Calculated properties

With GGA-PBEsol, we obtain for the (100) facet of TaRe (space group Cmmm) (film thickness 11.0 Å) an average DOS within approximately ±0.2 eV of the Fermi level of 0.828 states/eV per atom.

Calculations on the (101̄0) facet of MgYTl (space group P6̄2m) (film thickness 6.5 Å) with DFT-LDA yield an average DOS within approximately ±0.2 eV of the Fermi level of 1.101 states/eV per atom.

With r2SCAN meta-GGA, we obtain for the (112̄0) facet of α-thallium metal (film thickness 10.3 Å) (remark: doubtful) an average DOS within approximately ±0.2 eV of the Fermi level of 0.522 states/eV per atom.

With r2SCAN meta-GGA, we obtain for the (001) surface of MgPt2Al (space group P21) (14.9 Å film) (remark: doubtful) an average DOS within approximately ±0.2 eV of the Fermi level of 0.312 states/eV per atom.

With GGA-PBE, we obtain for the (001) facet of elemental sodium (space group Pm3̄n) (film thickness 14.1 Å) an average DOS within approximately ±0.2 eV of the Fermi level of 0.503 states/eV per atom.

With GGA-PBEsol, we obtain for ZrTiSi₂ (space group Pmn2₁) an average DOS within approximately ±0.2 eV of the Fermi level of 0.293 states/eV per atom.

Calculations on the (111) facet of aluminium (film thickness 6.9 Å) with WC (remark: doubtful) yield an average DOS within approximately ±0.2 eV of the Fermi level of 0.349 states/eV per atom.

With GGA-PBE, we obtain for the (112̄0) facet of PdNi (space group R3̄m) (film thickness 6.7 Å) an average DOS within approximately ±0.2 eV of the Fermi level of 1.675 states/eV per atom, a spin polarisation near the Fermi level of -78.14 % and a maximum local spin moment of 0.927 μB.

With GGA-PBE, we obtain for the (100) facet of TiW (space group Cmmm) (film thickness 7.8 Å) an average DOS within approximately ±0.2 eV of the Fermi level of 1.226 states/eV per atom.

With GGA-PBE, we obtain for the (110) facet of rock-salt tin antimonide (film thickness 8.6 Å) an average DOS within approximately ±0.2 eV of the Fermi level of 0.586 states/eV per atom.

With PBEsol+D3, we obtain for CuSnO₂ (space group P4mm) an average DOS within approximately ±0.2 eV of the Fermi level of 0.440 states/eV per atom and a Fermi velocity averaged over the Fermi surface of 3.280 10⁵ m/s.

Calculations on the (112̄0) facet of TaW₂N₃ (space group P6̄m2) (film thickness 4.4 Å) with rev-vdW-DF2 yield an average DOS within approximately ±0.2 eV of the Fermi level of 0.716 states/eV per atom.

With GGA-PBEsol, we obtain for the (100) surface of Ta2TiC3 (space group C2/m) (13.2 Å film) an average DOS within approximately ±0.2 eV of the Fermi level of 0.313 states/eV per atom.

With GGA-PBEsol, we obtain for the (111) surface of L12 TiCo3 (space group Pm-3m) (6.1 Å film) an average DOS within approximately ±0.2 eV of the Fermi level of 1.125 states/eV per atom, a spin polarisation near the Fermi level of -52.65 % and a maximum local spin moment of 1.228 μB.

With GGA-PBEsol, we obtain for cubic Heusler Mn₃Ga (remark: not the ground state; doubtful: the cells may be in different spin or electronic states, so their differences needn't come from the stated change) an average DOS within approximately ±0.2 eV of the Fermi level of 1.380 states/eV per atom.

With WC, we obtain for the (110) facet of YHg (space group Pm3̄m) (film thickness 15.6 Å) an average DOS within approximately ±0.2 eV of the Fermi level of 1.152 states/eV per atom.